DFT results

* MnAl2O4 spinel in Fd-3m: DFT (r2SCAN) calculated density 4.17 g/cm^3, energy relative to competing phases -24 meV/atom, energy of cohesion 6.04 eV per atom; vs measured: density 4.08 g/cm³ (spinel, X-ray density)
* yttrium oxide Y6O in Pnma, no. 62: DFT (r2SCAN) calculated density 4.67 g/cm^3, energy relative to competing phases 67 meV/atom, energy of cohesion 4.80 eV per atom, density of states at the Fermi energy 0.73 per eV per atom
* Cu6GeWS8 in F-43m, no. 216: DFT (r2SCAN) calculated density 4.91 g/cm^3, energy relative to competing phases 5 meV/atom, energy of cohesion 4.16 eV per atom; vs measured: Cu6GeWS8 (catamarcaite, hexagonal, P63mc): density 4.892 g/cm³ (calculated from X-ray cell)
* lanthanum iron rhodium silicide LaFeRhSi2 in I-4m2, no. 119: DFT (r2SCAN) calculated density 6.81 g/cm^3, energy relative to competing phases 42 meV/atom, energy of cohesion 5.46 eV per atom, density of states at the Fermi energy 0.58 per eV per atom
* magnesium nickel germanide MgNi2Ge2 in I4/mmm, no. 139: DFT (r2SCAN) calculated density 6.32 g/cm^3, energy relative to competing phases 105 meV/atom, energy of cohesion 3.97 eV per atom, density of states at the Fermi energy 0.52 per eV per atom
* ordered In0.875Ga0.125Sb in F-43m, no. 216: r2SCAN+rVV10 calculated density 5.66 g/cm^3, energy relative to competing phases 7 meV/atom, energy of cohesion 2.94 eV per atom
* DyCdGa in P-62m: DFT (r2SCAN) calculated density 8.75 g/cm^3, energy relative to competing phases -36 meV/atom, density of states at the Fermi energy 0.12 per eV per atom
* Tl2GeSe3 in P-1, no. 2: r2SCAN+rVV10 calculated density 6.83 g/cm^3, energy relative to competing phases -2 meV/atom, energy of cohesion 3.23 eV per atom; vs measured: density 6.81 g/cm³ (triclinic, X-ray density)
* Cs3Nb2S11 in P21/c: r2SCAN+rVV10 calculated density 3.34 g/cm^3, energy relative to competing phases -15 meV/atom, energy of cohesion 4.15 eV per atom
* SrGeN in R-3m, no. 166: r2SCAN+rVV10 calculated density 4.67 g/cm^3, energy relative to competing phases 132 meV/atom, energy of cohesion 4.26 eV per atom, density of states at the Fermi energy 0.09 per eV per atom
* Sc4SiTe3 in P2/c, no. 13: r2SCAN+rVV10 calculated density 5.08 g/cm^3, energy relative to competing phases 3 meV/atom, energy of cohesion 4.90 eV per atom, density of states at the Fermi energy 0.45 per eV per atom
* zinc scandium gallium oxide ZnScGaO4 in R3m, no. 160: DFT (r2SCAN) calculated density 5.14 g/cm^3, energy relative to competing phases 36 meV/atom, energy of cohesion 5.40 eV per atom
* In-Sn-Bi compound InSnBi in I4_1md, no. 109: DFT-PBEsol calculated density 6.58 g/cm^3, energy relative to competing phases 106 meV/atom, density of states at the Fermi energy 0.19 per eV per atom
* Ba-Al compound BaAl in R-3m, no. 166: optB86b-vdW calculated density 3.39 g/cm^3, energy relative to competing phases 50 meV/atom, density of states at the Fermi energy 0.48 per eV per atom; vs measured: BaAl (phase not stated): density 3.924 g/cm³ (X-ray density)
* Sr3Ga3TaSi2O14 in P321: DFT (r2SCAN) calculated density 5.10 g/cm^3, energy relative to competing phases -20 meV/atom, energy of cohesion 5.98 eV per atom; vs measured: density 5.12 g/cm³ (langasite type, single crystal, 298 K)
* zinc beryllium telluride ZnBe3Te4 in I-42m, no. 121: r2SCAN+rVV10 calculated density 5.27 g/cm^3, energy relative to competing phases 10 meV/atom, energy of cohesion 3.39 eV per atom
* hafnium manganese germanide HfMn6Ge6 in P6/mmm, no. 191: DFT (r2SCAN) calculated density 8.59 g/cm^3, energy relative to competing phases 6 meV/atom, energy of cohesion 4.03 eV per atom, density of states at the Fermi energy 0.25 per eV per atom
* gallium titanium oxide Ga2TiO5 in P2_1/c, no. 14, spin polarisation off: DFT (r2SCAN) calculated density 5.15 g/cm^3, energy of cohesion 5.47 eV per atom
* NaGe3P3 in Pmc21: DFT (r2SCAN) calculated density 3.48 g/cm^3, energy relative to competing phases -20 meV/atom, energy of cohesion 3.49 eV per atom
* MnAl3 in Pm-3m: DFT (r2SCAN) calculated density 3.81 g/cm^3, energy relative to competing phases 30 meV/atom, energy of cohesion 3.69 eV per atom, density of states at the Fermi energy 0.41 per eV per atom; vs measured: MnAl3 (phase not stated): density 3.896 g/cm³ (X-ray)
* Sc-Ir-Al compound ScIrAl in Pnma, no. 62, spin polarisation off: DFT (r2SCAN) calculated density 8.59 g/cm^3, energy of cohesion 5.95 eV per atom, density of states at the Fermi energy 0.537 per eV per atom
* La4As3Se in Cmmm, no. 65: DFT (r2SCAN) calculated density 6.06 g/cm^3, energy relative to competing phases 1 meV/atom, energy of cohesion 5.35 eV per atom, density of states at the Fermi energy 0.26 per eV per atom
* Sr4Pd3Hg in Pmm2: DFT (r2SCAN) calculated density 6.27 g/cm^3, energy relative to competing phases 5 meV/atom, density of states at the Fermi energy 0.50 per eV per atom
* vanadium cobalt arsenide VCoAs in Pnma, no. 62: DFT-PBEsol calculated density 8.27 g/cm^3, energy relative to competing phases -15 meV/atom, density of states at the Fermi energy 0.53 per eV per atom